Calculated properties

substitutional B on the C site with added H near the SiO$_2$/4H-SiC{0001} interface (4H-SiC(0001) Si-face/SiO$_2$, interface no. 1, 1.3 Å on the semiconductor side) was studied in HSE06 (remark: one site in one model; its depth differs with its charge), where its spin-only total magnetic moment of the supercell, charge state +1 equals 1 μ_B and its largest local magnetic moment by Hirshfeld analysis, on B, charge state +1 equals 0.29 μ_B.